According to PBE+D3(BJ), PtTe in R-3m has a density of states within about 0.2 eV of the Fermi level of 0.478 states/eV per atom and a mean Fermi velocity of 8.287 10⁵ m/s.
According to DFT-PBEsol, HfRhGe in P-62m (-1% equibiaxial strain in (0001)) has a density of states within about 0.2 eV of the Fermi level of 0.609 states/eV per atom and a mean in-plane stress, positive in tension of -2.254 GPa.
At the DFT (LDA) level, LiAuMoCl6 in R3 shows a density of states within about 0.2 eV of the Fermi level of 0.545 states/eV per atom, a spin polarisation near the Fermi level of 99.83 % and a largest spin moment on one atom of 1.507 μB.
According to DFT-PBEsol, Hf2VPtSi4 in Pm (uniaxially strained by +2% along [100]) has a density of states within about 0.2 eV of the Fermi level of 0.453 states/eV per atom.
At the TPSS level, ordered W0.25Mo0.75N in P-3m1 ((0001) biaxial strain, ε∥ = +2%, ε⊥ = 0) shows a density of states within about 0.2 eV of the Fermi level of 0.388 states/eV per atom.
At the DFT-PBE level, AgCu3InBi in P-6m2 shows a density of states within about 0.2 eV of the Fermi level of 0.336 states/eV per atom.
According to PBEsol+D3, Pb2CGe in P3m1 has a density of states within about 0.2 eV of the Fermi level of 0.421 states/eV per atom.
According to PW91, HfTaNi6 in P-6m2 has a density of states within about 0.2 eV of the Fermi level of 0.462 states/eV per atom.
At the vdW-DF2 level, bcc cesium (uniaxially strained by -0.8% along [001]) shows a density of states within about 0.2 eV of the Fermi level of 0.975 states/eV per atom and a mean Fermi velocity of 6.436 10⁵ m/s.
At the DFT (LDA) level, GeSi4C in P3m1 shows a density of states within about 0.2 eV of the Fermi level of 0.134 states/eV per atom.
According to DFT-PBEsol, CaSrAl7Ge in P4mm (remark: doubtful) has a density of states within about 0.2 eV of the Fermi level of 0.357 states/eV per atom.
At the DFT-r2SCAN level, Ru3Ni in Pmmm shows a density of states within about 0.2 eV of the Fermi level of 1.148 states/eV per atom and a mean Fermi velocity of 3.938 10⁵ m/s.